Simulation summary

KLiS (P-6m2) | TPSSh | theoretical band gap: 3.57 eV
SeO2 (P42/mbc), +2.25% shear strain between [110] and [001] | GW (G₀W₀@r2SCAN) | theoretical band gap: 5.59 eV
InB<sub>2</sub>As<sub>3</sub> (Imm2, orthorhombic), on the lattice of GaB2As3 | HSE06 hybrid DFT | theoretical band gap: 0.53 eV
ordered Ge<sub>0.2</sub>Si<sub>0.8</sub>C (P3m1, trigonal), on the lattice of SnSi4C5 | HSE06 hybrid DFT | theoretical band gap: 2.39 eV
YbNi<sub>4</sub>Cd (F-43m, cubic), -2% biaxial strain in the (111) plane | HSE06 hybrid DFT | theoretical band gap: 0.00 eV
lead metasilicate (Pm-3m, cubic) | LC-ωPBE | theoretical band gap: 8.06 eV
SrCd<sub>2</sub>Br<sub>5</sub>Cl (Cm, monoclinic) | B1WC | theoretical band gap: 4.13 eV
ordered Si<sub>1.5</sub>Ge<sub>1.5</sub>N<sub>4</sub> (Cc, monoclinic) | HSE06 hybrid DFT | theoretical band gap: 5.09 eV
CsZnBiBr6 (P312) | HISS | theoretical band gap: 4.58 eV
strontium aluminum niobate (I4/m, tetragonal), -1.2% uniaxial strain along [110] | BEEF-vdW (remark: doubtful) | theoretical band gap: 2.99 eV
VPtAl<sub>2</sub> (P4/mmm, tetragonal) | DFT-LDA | theoretical band gap: 0.00 eV
aluminum tetraoxycarbide (Cmc2<sub>1</sub>, orthorhombic) | HSE06 hybrid DFT | theoretical band gap: 5.21 eV